[PBE+D3(BJ)] 1T-SnS2, ε_biax = +2.4% in the (0001) plane, all other strains zero: lowest zone-centre optic mode frequency (negative when imaginary) = 189.9 cm^-1
[PET-OMat-S (machine-learned potential)] 4H-Cu in P63/mmc, No. 194: lowest zone-centre optic mode frequency (negative when imaginary) = 75.86 cm^-1
[PET-OMat-S (machine-learned potential)] AgNiSb2 in P-3m1: lowest zone-centre optic mode frequency (negative when imaginary) = 86.03 cm^-1
[LDA] ordered CdS0.5Se0.5 in P-4m2, No. 115: lowest zone-centre optic mode frequency (negative when imaginary) = 47.32 cm^-1
[PBEsol] ordered ZnSe0.25Te0.75 in P3m1, No. 156: lowest zone-centre optic mode frequency (negative when imaginary) = 34.75 cm^-1
[MACE-MPA-0 (machine-learned potential)] Cd2ZrHfO6 in P4/mmm, No. 123: lowest zone-centre optic mode frequency (negative when imaginary) = -192.5 cm^-1
[PET-OMat-S (machine-learned potential)] GaB4P5 in Cm: lowest zone-centre optic mode frequency (negative when imaginary) = 119.3 cm^-1
[r2SCAN+D3(BJ)-ATM] MgS in P63mc, No. 186, ε_biax = -2.25% in the (11-20) plane: lowest zone-centre optic mode frequency (negative when imaginary) = 60.42 cm^-1, relative permittivity εr (electronic contribution, averaged over directions) = 3.786, mean long-wavelength refractive index = 1.946; vs observed: unstrained MgS (Fm-3m): refractive index 2.271 (at 589 nm, 298 K); unstrained MgS (rock-salt, Fm-3m): electronic permittivity 5.11
[PET-OMAD-S (machine-learned potential)] YCd4SbO4 in P4/mmm, No. 123: lowest zone-centre optic mode frequency (negative when imaginary) = 45.09 cm^-1
[GFN1-xTB (tight binding)] PbBi2Te4 in I-4m2: lowest zone-centre optic mode frequency (negative when imaginary) = -93.90 cm^-1
[PBE] hexagonal WSi2 in P6222, No. 180: lowest zone-centre optic mode frequency (negative when imaginary) = 151.2 cm^-1
[MACE-MPA-0 (machine-learned potential)] Co3Ag3Ga2 in Pmmm: lowest zone-centre optic mode frequency (negative when imaginary) = 60.16 cm^-1
[SevenNet-l3i5 (machine-learned potential)] Na2ZnVO4 in P-6m2: lowest zone-centre optic mode frequency (negative when imaginary) = 51.79 cm^-1
[PET-OMAD-S (machine-learned potential)] Ba2LaSbS6 in Fm-3m, No. 225: lowest zone-centre optic mode frequency (negative when imaginary) = -103.9 cm^-1
[MACE-MPA-0 (machine-learned potential)] B2 IrAl in Pm-3m, -3% uniaxial strain along [111]: lowest zone-centre optic mode frequency (negative when imaginary) = 247.6 cm^-1
[rigid-ion Morse (force field)] Ca2TiSnO6 in I4/m, No. 87: lowest zone-centre optic mode frequency (negative when imaginary) = -124.4 cm^-1